Computed values

HfO₂(-111) (monoclinic, hydroxylated, 2.3 terminal OH + 2.3 bridging OH + 2.3 H₂O per nm²), surface Hf atom (bonded to 6 O, and to Br of the adsorbate; 1.9 Å below the adsorbate-free surface's top heavy atom) beside reacted HBr (split into Br (on Hf) and H (on O)), surface coverage 0.76 nm⁻² / r2SCAN on r2SCAN+rVV10 geometries (remark: other products may be lower) / ground-state partial charge on Hf from Bader analysis: 2.63 e / Bader charge on core-ionised Hf, counting the hole's positive charge: 2.73 e